Relaxed structures from a DFT study of interstitial Zn at the Frank partial of vacancy type in Si (Fd-3m)

They can include metastable forms and reference structures, such as a clean host or a free molecule. Learned potentials proposed many of the starting structures, and made any amorphous part.

The defect in the dipole's cell (Si616Zn), relaxed in r2SCAN:
617
Lattice="21.269 -20.057 -2.2998 19.0102 20.057 1.6686 0 0 15.3992" pbc="T T T"
Si 31.86 -7.051 -0.556
Si 34.038 -6.05 -0.584
Si 34.05 -3.656 -0.606
Si 29.57 -3.158 -0.602
Si 36.285 -2.792 -0.618
Si 22.998 -13.384 -0.358
Si 23.026 -11.033 -0.363
Si 29.715 -10.594 -0.445
Si 25.254 -10.161 -0.392
Si 25.283 -7.804 -0.393
Si 20.732 -7.299 -0.355
Si 27.472 -6.802 -0.432
Si 20.723 -4.992 -0.35
Si 27.497 -4.43 -0.415
Si 22.923 -4.215 -0.36
Si 18.587 -1.137 -0.365
Si 18.446 -17.279 -0.333
Si 20.718 -16.524 -0.342
Si 20.743 -14.174 -0.337
Si 16.183 -13.325 -0.299
Si 16.197 -10.962 -0.291
Si 18.478 -10.343 -0.326
Si 18.493 -8.024 -0.334
Si 14.015 -6.883 -0.29
Si 14.032 -4.549 -0.327
Si 16.336 -4.172 -0.342
Si 22.75 -1.935 -0.29
Si 11.755 -9.715 -0.191
Si 11.726 -7.328 -0.16
Si 24.858 -1.113 -0.218
Si 7.357 -6.051 -0.08
Si 24.837 1.153 -0.121
Si 7.392 -3.634 -0.04
Si 9.661 -2.886 -0.045
Si 2.83 -0.382 0.05
Si 0.587 0.393 0.03
Si 27.117 1.383 0.029
Si 7.314 0.44 0.133
Si 9.549 -0.348 0.243
Si 30.734 0.367 1.071
Si 32.967 -0.427 1.198
Si 30.731 -3.894 1.321
Si 32.91 -2.866 1.311
Si 13.174 -1.369 1.279
Si 39.712 -0.381 1.312
Si 37.467 0.394 1.29
Si 30.72 -6.323 1.372
Si 15.451 -1.139 1.435
Si 30.613 2.911 1.367
Si 32.884 3.652 1.363
Si 32.918 6.072 1.408
Si 26.372 -13.254 1.539
Si 26.397 -10.878 1.527
Si 28.577 -9.879 1.486
Si 28.612 -7.49 1.48
Si 24.119 -7.137 1.54
Si 26.303 -3.861 1.532
Si 15.427 1.127 1.532
Si 28.545 7.366 1.5
Si 28.515 9.749 1.528
Si 21.869 -17.287 1.579
Si 24.126 -16.488 1.571
Si 17.318 -14.126 1.617
Si 24.144 -14.125 1.563
Si 19.596 -13.424 1.592
Si 19.621 -11.085 1.593
Si 21.875 -10.316 1.566
Si 15.105 -10.099 1.642
Si 21.893 -7.983 1.565
Si 15.103 -7.754 1.629
Si 17.392 -7.245 1.594
Si 17.412 -4.947 1.583
Si 24.115 -4.81 1.556
Si 19.63 -4.228 1.577
Si 12.963 -3.656 1.597
Si 19.599 -1.922 1.568
Si 21.741 -1.15 1.628
Si 17.534 1.949 1.607
Si 26.26 6.902 1.617
Si 24.079 10.978 1.619
Si 24.094 13.34 1.628
Si 12.831 -10.649 1.714
Si 26.062 -1.573 1.712
Si 21.692 1.15 1.68
Si 17.353 4.228 1.681
Si 23.937 4.187 1.665
Si 12.773 4.422 1.74
Si 26.24 4.567 1.651
Si 19.552 5.005 1.672
Si 19.544 7.311 1.679
Si 14.991 7.808 1.716
Si 21.783 8.039 1.658
Si 15.023 10.168 1.717
Si 21.798 10.357 1.653
Si 17.251 11.041 1.689
Si 17.283 13.392 1.687
Si 19.538 14.185 1.666
Si 19.568 16.535 1.673
Si 21.841 17.291 1.665
Si 8.41 -6.993 1.828
Si 10.655 -6.37 1.789
Si 10.66 -3.951 1.838
Si 23.833 1.916 1.78
Si 12.801 6.799 1.754
Si 10.565 10.601 1.769
Si 3.979 -3.553 1.915
Si 6.249 -2.802 1.903
Si 4.002 2.801 1.948
Si 10.693 3.146 1.934
Si 6.235 3.662 1.938
Si 6.243 6.057 1.912
Si 8.42 7.058 1.879
Si 6.201 -0.389 2.034
Si 27.679 0.131 2.014
Si 3.966 0.408 1.986
Si 10.566 0.681 2.225
Si 29.716 -0.669 2.937
Si 12.603 -0.12 3.147
Si 34.081 0.402 3.15
Si 34.047 -3.651 3.239
Si 29.587 -3.139 3.235
Si 36.282 -2.789 3.231
Si 36.319 -0.395 3.199
Si 31.863 -7.058 3.292
Si 34.037 -6.047 3.264
Si 34.029 2.817 3.271
Si 36.301 3.566 3.264
Si 29.616 3.971 3.334
Si 31.863 7.018 3.35
Si 29.715 -10.596 3.404
Si 27.477 -6.792 3.416
Si 27.505 -4.414 3.431
Si 16.446 -1.902 3.38
Si 29.618 6.393 3.391
Si 18.447 -17.278 3.511
Si 20.719 -16.523 3.504
Si 20.744 -14.173 3.511
Si 22.999 -13.383 3.491
Si 23.028 -11.031 3.486
Si 18.477 -10.344 3.523
Si 25.256 -10.157 3.457
Si 18.492 -8.025 3.516
Si 25.287 -7.798 3.456
Si 20.73 -7.3 3.494
Si 20.721 -4.993 3.499
Si 14.032 -4.55 3.523
Si 16.336 -4.172 3.508
Si 22.92 -4.217 3.489
Si 18.588 -1.137 3.484
Si 18.538 1.163 3.535
Si 14.219 1.583 3.453
Si 25.171 7.771 3.547
Si 25.169 10.116 3.536
Si 27.439 10.679 3.466
Si 16.182 -13.326 3.551
Si 16.195 -10.963 3.559
Si 14.015 -6.884 3.559
Si 22.741 -1.938 3.558
Si 24.847 -1.116 3.628
Si 20.68 1.934 3.596
Si 27.312 3.673 3.573
Si 13.972 3.868 3.641
Si 20.643 4.24 3.593
Si 16.159 4.82 3.617
Si 22.859 4.961 3.587
Si 16.157 7.148 3.633
Si 22.883 7.259 3.58
Si 18.383 7.994 3.609
Si 18.402 10.326 3.609
Si 13.882 10.886 3.648
Si 20.655 11.097 3.583
Si 13.91 13.262 3.638
Si 20.683 13.436 3.586
Si 16.137 14.135 3.614
Si 22.96 14.14 3.562
Si 16.159 16.499 3.607
Si 18.417 17.299 3.6
Si 11.755 -9.716 3.656
Si 11.725 -7.329 3.688
Si 24.822 1.15 3.727
Si 11.667 7.493 3.692
Si 11.703 9.882 3.686
Si 7.357 -6.052 3.77
Si 7.392 -3.635 3.811
Si 9.662 -2.887 3.805
Si 9.561 6.324 3.802
Si 2.826 -0.382 3.897
Si 0.58 0.392 3.875
Si 27.098 1.382 3.877
Si 7.37 2.876 3.865
Si 9.55 3.894 3.853
Si 7.317 0.44 3.983
Si 9.55 -0.348 4.094
Si 30.721 0.355 4.924
Si 32.959 -0.426 5.048
Si 13.175 -1.369 5.129
Si 37.46 0.394 5.136
Si 30.722 -6.325 5.215
Si 30.734 -3.897 5.161
Si 32.91 -2.865 5.161
Si 39.708 -0.38 5.158
Si 30.612 2.898 5.213
Si 32.881 3.652 5.21
Si 28.578 -9.879 5.334
Si 28.613 -7.49 5.327
Si 15.452 -1.139 5.285
Si 32.916 6.071 5.258
Si 28.546 7.362 5.335
Si 21.873 -17.287 5.424
Si 24.128 -16.488 5.419
Si 24.145 -14.125 5.412
Si 19.598 -13.423 5.441
Si 26.372 -13.254 5.388
Si 19.622 -11.084 5.442
Si 26.398 -10.878 5.376
Si 21.876 -10.315 5.416
Si 21.893 -7.983 5.414
Si 17.392 -7.244 5.444
Si 24.119 -7.137 5.388
Si 17.412 -4.947 5.433
Si 24.115 -4.81 5.403
Si 19.629 -4.228 5.428
Si 26.303 -3.859 5.378
Si 12.963 -3.657 5.447
Si 19.598 -1.922 5.418
Si 15.427 1.126 5.382
Si 28.516 9.746 5.369
Si 17.32 -14.125 5.466
Si 15.105 -10.098 5.491
Si 15.103 -7.754 5.478
Si 21.739 -1.15 5.48
Si 21.689 1.15 5.531
Si 17.535 1.948 5.457
Si 17.354 4.227 5.531
Si 23.936 4.186 5.51
Si 26.239 4.566 5.495
Si 19.553 5.004 5.522
Si 26.26 6.901 5.465
Si 19.545 7.31 5.529
Si 21.783 8.038 5.509
Si 21.798 10.356 5.503
Si 17.25 11.042 5.539
Si 24.079 10.978 5.469
Si 24.094 13.34 5.478
Si 17.281 13.394 5.536
Si 19.536 14.186 5.516
Si 19.566 16.536 5.522
Si 21.84 17.291 5.514
Si 12.831 -10.647 5.563
Si 10.655 -6.372 5.639
Si 26.046 -1.574 5.561
Si 23.83 1.916 5.633
Si 12.773 4.422 5.591
Si 12.801 6.8 5.605
Si 14.991 7.808 5.567
Si 15.022 10.168 5.568
Si 10.567 10.596 5.618
Si 8.411 -6.999 5.678
Si 10.66 -3.953 5.688
Si 8.42 7.056 5.728
Si 3.979 -3.554 5.763
Si 6.249 -2.802 5.753
Si 3.965 0.408 5.832
Si 4.002 2.801 5.795
Si 10.693 3.146 5.785
Si 6.235 3.662 5.787
Si 6.243 6.056 5.761
Si 6.2 -0.389 5.882
Si 27.661 0.128 5.852
Si 10.567 0.68 6.075
Si 29.677 -0.716 6.757
Si 12.603 -0.12 6.997
Si 34.085 0.41 6.996
Si 31.861 -7.052 7.142
Si 34.036 -6.042 7.116
Si 34.046 -3.643 7.092
Si 29.575 -3.169 7.072
Si 36.283 -2.788 7.082
Si 36.322 -0.394 7.05
Si 34.041 2.822 7.111
Si 36.312 3.568 7.111
Si 16.447 -1.903 7.231
Si 29.595 3.999 7.152
Si 29.61 6.411 7.234
Si 31.86 7.022 7.196
Si 23 -13.383 7.34
Si 23.027 -11.031 7.336
Si 29.715 -10.594 7.253
Si 25.255 -10.16 7.306
Si 25.284 -7.802 7.305
Si 20.732 -7.298 7.344
Si 27.473 -6.801 7.264
Si 20.723 -4.992 7.349
Si 27.497 -4.427 7.278
Si 22.922 -4.215 7.339
Si 18.588 -1.137 7.335
Si 14.22 1.582 7.303
Si 27.442 10.671 7.315
Si 18.461 -17.279 7.355
Si 20.728 -16.522 7.352
Si 20.745 -14.172 7.36
Si 16.189 -13.321 7.401
Si 16.198 -10.959 7.409
Si 18.48 -10.341 7.373
Si 18.493 -8.023 7.365
Si 14.015 -6.885 7.409
Si 14.032 -4.551 7.373
Si 16.336 -4.172 7.358
Si 22.739 -1.937 7.41
Si 18.538 1.163 7.386
Si 20.68 1.934 7.449
Si 27.302 3.675 7.421
Si 20.647 4.24 7.443
Si 22.864 4.959 7.438
Si 22.884 7.258 7.43
Si 25.172 7.77 7.396
Si 25.17 10.114 7.385
Si 20.655 11.097 7.433
Si 20.683 13.436 7.435
Si 22.96 14.14 7.411
Si 18.416 17.3 7.449
Si 11.756 -9.718 7.508
Si 11.726 -7.33 7.539
Si 24.845 -1.113 7.483
Si 13.972 3.868 7.491
Si 16.16 4.82 7.467
Si 16.157 7.147 7.483
Si 11.667 7.494 7.543
Si 18.384 7.994 7.458
Si 11.703 9.883 7.537
Si 18.402 10.326 7.458
Si 13.881 10.889 7.499
Si 13.907 13.267 7.488
Si 16.136 14.137 7.463
Si 16.157 16.5 7.456
Si 7.358 -6.054 7.619
Si 24.828 1.153 7.577
Si 7.392 -3.636 7.66
Si 9.661 -2.887 7.655
Si 2.827 -0.382 7.744
Si 0.582 0.393 7.72
Si 27.108 1.382 7.723
Si 7.369 2.876 7.715
Si 9.549 3.894 7.703
Si 9.561 6.324 7.652
Si 7.315 0.439 7.833
Si 9.549 -0.349 7.943
Si 30.696 0.348 8.721
Si 32.97 -0.411 8.901
Si 30.724 -3.889 9.012
Si 32.905 -2.86 9.016
Si 13.174 -1.369 8.979
Si 39.717 -0.381 9.005
Si 37.475 0.394 8.981
Si 30.601 2.935 9.039
Si 32.903 3.674 9.041
Si 30.719 -6.32 9.067
Si 15.452 -1.139 9.136
Si 32.92 6.09 9.107
Si 26.372 -13.254 9.238
Si 26.397 -10.878 9.226
Si 28.577 -9.878 9.184
Si 28.611 -7.489 9.177
Si 24.121 -7.136 9.238
Si 26.305 -3.86 9.228
Si 15.427 1.126 9.233
Si 28.546 7.355 9.193
Si 28.517 9.741 9.222
Si 21.87 -17.287 9.278
Si 24.126 -16.488 9.271
Si 17.328 -14.112 9.319
Si 24.144 -14.125 9.263
Si 19.604 -13.417 9.292
Si 19.626 -11.079 9.293
Si 21.879 -10.312 9.266
Si 15.106 -10.098 9.342
Si 21.895 -7.981 9.264
Si 15.103 -7.753 9.329
Si 17.392 -7.244 9.294
Si 17.413 -4.947 9.284
Si 24.117 -4.809 9.254
Si 19.631 -4.228 9.278
Si 12.963 -3.657 9.296
Si 19.6 -1.922 9.27
Si 21.741 -1.15 9.333
Si 17.534 1.948 9.308
Si 26.259 6.901 9.316
Si 24.08 10.977 9.318
Si 24.094 13.339 9.327
Si 12.832 -10.648 9.415
Si 26.051 -1.573 9.41
Si 21.694 1.15 9.382
Si 17.355 4.227 9.381
Si 23.94 4.185 9.364
Si 12.773 4.422 9.441
Si 26.244 4.567 9.35
Si 19.554 5.004 9.372
Si 19.545 7.311 9.378
Si 14.99 7.808 9.416
Si 21.784 8.038 9.358
Si 15.022 10.167 9.417
Si 21.799 10.356 9.352
Si 17.251 11.041 9.387
Si 17.282 13.392 9.383
Si 19.537 14.185 9.364
Si 19.567 16.535 9.37
Si 21.84 17.291 9.363
Si 8.411 -6.998 9.527
Si 10.655 -6.372 9.489
Si 10.66 -3.953 9.538
Si 23.836 1.914 9.485
Si 12.801 6.8 9.455
Si 10.566 10.6 9.468
Si 3.979 -3.553 9.613
Si 6.249 -2.803 9.602
Si 4 2.801 9.645
Si 10.693 3.146 9.634
Si 6.234 3.662 9.636
Si 6.242 6.057 9.611
Si 8.42 7.058 9.578
Si 6.199 -0.389 9.732
Si 27.671 0.127 9.701
Si 3.963 0.408 9.682
Si 10.565 0.68 9.924
Si 29.696 -0.7 10.623
Si 12.602 -0.12 10.846
Zn 31.811 1.608 10.798
Si 34.049 -3.65 10.939
Si 29.572 -3.159 10.931
Si 36.294 -2.804 10.931
Si 36.384 -0.416 10.909
Si 34.153 0.387 10.858
Si 31.858 -7.048 10.994
Si 34.037 -6.046 10.962
Si 34.084 2.841 10.97
Si 36.361 3.583 10.965
Si 29.611 3.992 11.048
Si 29.714 -10.594 11.104
Si 27.474 -6.799 11.115
Si 27.496 -4.425 11.13
Si 16.447 -1.902 11.081
Si 29.609 6.407 11.102
Si 31.858 7.021 11.054
Si 18.462 -17.279 11.224
Si 20.728 -16.523 11.21
Si 20.746 -14.172 11.213
Si 23.001 -13.383 11.191
Si 23.028 -11.031 11.186
Si 18.478 -10.344 11.223
Si 25.256 -10.159 11.157
Si 18.493 -8.025 11.216
Si 25.284 -7.801 11.156
Si 20.732 -7.299 11.194
Si 20.723 -4.992 11.199
Si 14.032 -4.549 11.223
Si 16.337 -4.172 11.208
Si 22.924 -4.216 11.19
Si 18.588 -1.137 11.186
Si 18.54 1.163 11.236
Si 14.218 1.582 11.152
Si 25.173 7.77 11.248
Si 25.17 10.115 11.236
Si 27.442 10.672 11.166
Si 16.182 -13.327 11.253
Si 16.196 -10.963 11.259
Si 14.015 -6.883 11.259
Si 22.747 -1.937 11.262
Si 24.854 -1.116 11.336
Si 20.682 1.934 11.298
Si 27.31 3.677 11.279
Si 13.972 3.868 11.341
Si 20.647 4.24 11.293
Si 16.16 4.82 11.316
Si 22.864 4.96 11.288
Si 16.157 7.147 11.333
Si 22.884 7.258 11.28
Si 18.383 7.994 11.308
Si 18.402 10.327 11.308
Si 13.881 10.887 11.347
Si 20.656 11.097 11.282
Si 13.908 13.264 11.335
Si 20.683 13.436 11.285
Si 16.138 14.132 11.311
Si 22.96 14.14 11.26
Si 16.163 16.495 11.302
Si 18.419 17.298 11.298
Si 11.756 -9.716 11.358
Si 11.726 -7.329 11.389
Si 24.836 1.151 11.429
Si 11.666 7.495 11.393
Si 11.702 9.885 11.387
Si 7.357 -6.054 11.469
Si 7.392 -3.636 11.51
Si 9.661 -2.887 11.505
Si 9.56 6.325 11.502
Si 2.826 -0.382 11.596
Si 0.581 0.392 11.573
Si 27.117 1.381 11.576
Si 7.368 2.876 11.565
Si 9.548 3.894 11.552
Si 7.314 0.44 11.682
Si 9.548 -0.348 11.793
Si 30.726 0.339 12.639
Si 13.173 -1.369 12.828
Si 32.991 -0.442 12.763
Si 30.716 -6.317 12.921
Si 30.721 -3.884 12.871
Si 32.913 -2.879 12.866
Si 39.724 -0.382 12.865
Si 37.485 0.394 12.85
Si 30.605 2.897 12.947
Si 32.891 3.651 12.92
Si 28.577 -9.878 13.035
Si 28.611 -7.489 13.029
Si 15.451 -1.139 12.985
Si 32.914 6.074 12.962
Si 28.546 7.364 13.05
Si 21.874 -17.287 13.133
Si 24.129 -16.488 13.123
Si 24.145 -14.125 13.113
Si 19.597 -13.423 13.142
Si 26.372 -13.254 13.089
Si 19.622 -11.085 13.143
Si 26.397 -10.878 13.076
Si 21.876 -10.316 13.116
Si 21.894 -7.983 13.114
Si 17.393 -7.244 13.144
Si 24.12 -7.137 13.089
Si 17.414 -4.946 13.133
Si 24.118 -4.81 13.105
Si 19.631 -4.227 13.127
Si 26.306 -3.86 13.082
Si 12.963 -3.657 13.146
Si 19.601 -1.921 13.12
Si 15.427 1.126 13.082
Si 28.516 9.747 13.076
Si 17.32 -14.127 13.168
Si 15.106 -10.096 13.192
Si 15.104 -7.752 13.178
Si 21.742 -1.15 13.182
Si 21.696 1.15 13.232
Si 17.534 1.949 13.156
Si 17.354 4.227 13.231
Si 23.939 4.187 13.215
Si 26.242 4.566 13.203
Si 19.554 5.005 13.221
Si 26.26 6.901 13.167
Si 19.545 7.311 13.228
Si 21.783 8.038 13.208
Si 21.799 10.357 13.202
Si 17.251 11.042 13.238
Si 24.08 10.978 13.168
Si 24.094 13.34 13.177
Si 17.282 13.394 13.234
Si 19.537 14.185 13.214
Si 19.568 16.536 13.221
Si 21.84 17.291 13.213
Si 12.832 -10.646 13.265
Si 10.655 -6.371 13.339
Si 26.07 -1.571 13.263
Si 23.839 1.916 13.334
Si 12.773 4.422 13.29
Si 12.801 6.8 13.305
Si 14.99 7.808 13.265
Si 15.022 10.168 13.266
Si 10.565 10.603 13.318
Si 8.41 -6.996 13.379
Si 10.66 -3.952 13.388
Si 8.42 7.058 13.428
Si 3.979 -3.553 13.463
Si 6.248 -2.802 13.452
Si 3.963 0.408 13.533
Si 4 2.801 13.496
Si 10.692 3.147 13.484
Si 6.234 3.662 13.487
Si 6.242 6.057 13.461
Si 6.199 -0.388 13.582
Si 27.691 0.131 13.559
Si 10.565 0.681 13.774
Si 29.712 -0.705 14.511
Si 12.602 -0.12 14.696
Si 34.099 0.402 14.707
Si 36.333 -0.398 14.754
Si 34.039 2.814 14.827
Si 36.308 3.566 14.817
Si 16.446 -1.902 14.93
Si 29.609 4.012 14.903
Si 31.861 7.024 14.904
Si 14.219 1.583 15.002
Si 29.612 6.417 14.955
Si 27.441 10.675 15.018
Si 18.538 1.163 15.085
Si 20.68 1.935 15.146
Si 27.314 3.679 15.13
Si 20.645 4.241 15.143
Si 22.861 4.961 15.139
Si 22.883 7.259 15.13
Si 25.172 7.771 15.097
Si 25.169 10.115 15.086
Si 20.655 11.098 15.132
Si 20.683 13.436 15.135
Si 22.959 14.14 15.11
Si 13.972 3.868 15.19
Si 16.159 4.82 15.165
Si 16.157 7.147 15.182
Si 11.666 7.495 15.242
Si 18.383 7.995 15.158
Si 11.702 9.885 15.237
Si 18.402 10.327 15.158
Si 13.881 10.888 15.197
Si 13.908 13.265 15.186
Si 16.138 14.132 15.164
Si 16.163 16.494 15.159
Si 18.42 17.298 15.15
Si 7.369 2.876 15.415
Si 9.549 3.894 15.402
Si 9.56 6.325 15.352
